Calculated properties

Calculations on CO2* → CO* + O* on Rh(111) precovered with 9.9 O/nm² (A = 1.01 nm²) with harmonic transition-state theory on RPBE//rev-vdW-DF2 (remark: the layer rearranges into a higher form than its reference, and a lower one may exist; the search may have missed a lower arrangement of the layer) yield a log10 of the reverse rate constant in s⁻¹ at 300 °C, per site at unit coverages of 3.7. Calculations on platinum adatom on free-standing single-layer 1T-HfSe2 with DFT-HSE06 yield a charge state with the lowest formation energy at midgap EF of 0.00 e and a sole stable charge state of 0.00 e.